Computed values

An O atom (bonded to 2 In, 1 Ga and 1 Zn; 3.99 Å from the defect) at interstitial H (charge +1; as a hydroxyl; nearest metals Zn at 2.5 Å, In at 2.6 Å, In at 2.7 Å, Zn at 2.9 Å and In at 3.1 Å) in amorphous indium gallium zinc oxide with an atomic ratio of In:Ga:Zn = 2:1:2 was studied in r²SCAN (remark: such values missed their lab check; a learned potential made the glass), where its C_Q(¹⁷O) equals -1.65 MHz and its EFG asymmetry parameter η equals 0.70.
Within LAK on r2SCAN geometries, an O atom (bonded to 1 In and 2 Zn; 3.78 Å from the defect) at interstitial H (charge +1; as a hydroxyl; nearest metals Zn at 2.4 Å, Zn at 2.5 Å, Zn at 2.5 Å, Zn at 2.6 Å and Zn at 2.6 Å) in a-InZnO (In:Zn = 1:5) (remark: such values missed their lab check; a learned potential made the glass; includes a lasting rearrangement of the glass) is found to have a C_Q(¹⁷O) of 3.19 MHz.
Substitutional Ca on the Zr site complexed with substitutional Ge on the Zr site (Ca_Zr–Ge_Zr) in monoclinic ZrO2 (#14) (most stable configuration of each charge state) was studied in r²SCAN (remark: the pair may not be bound; not checked against measurements), where its lowest of the three principal elastic dipole components, charge -4, Fermi level pinned to the VBM (positive = lattice dilation) equals 15.2 eV, its intermediate principal value of the force dipole tensor (elastic dipole, positive for dilation of the crystal) in the -4 charge state, E_F at the valence band top equals 19.3 eV and its highest principal component of the elastic dipole tensor, P_max (charge state -4, Fermi level at the valence band maximum, positive for expansion of the host) equals 35.8 eV.
Within transition-state theory with Eckart tunneling on r2SCAN-D4//ωB97X-D3(BJ), the gas-phase abstraction by a Br atom from Ru(C4H6)(PhEt) giving Ru(cyclo[C(CHCH3)CHCHCHCHCH])(CH2CHCHCH2) and HBr (PhEt: ethylbenzene) (remark: not checked against measurements; the pair may be trapped as a complex) is found to have a decadic logarithm of the reaction rate constant in cm³ per molecule per second at 100 °C in the high-pressure limit of -9.5, a decadic logarithm of the reaction rate constant in cm³ per molecule per second at 200 °C in the high-pressure limit of -9.5, a decadic logarithm of the reaction rate constant in cm³ per molecule per second at 300 °C in the high-pressure limit of -9.5 and a decadic logarithm of the reaction rate constant in cm³ per molecule per second at 400 °C in the high-pressure limit of -9.4.